First-principles data

| Compound | Symmetry | Theory | Remark | Formation energy from the elements [eV/atom] |
|---|---|---|---|---|
| InFeTa2O8 | Cm | LAK | doubtful: it includes the strain energy of another functional's geometry | -2.68 |